DFT results

According to r2SCAN, CuTiSnS4 in Imma, #74 has a magnetic moment of 0.00 Bohr magnetons per atom.
According to r2SCAN, Zr4Co in I4/m, #87 has a magnetic moment of 0.27 Bohr magnetons per atom.
According to r²SCAN+rVV10, Rb4La3USe8 in R-3m, #166 has a magnetic moment of 0.00 Bohr magnetons per atom.
At the r²SCAN+rVV10 level, K3Ce2PaSe6 in C2/m, #12 shows a magnetic moment of 0.33 Bohr magnetons per atom.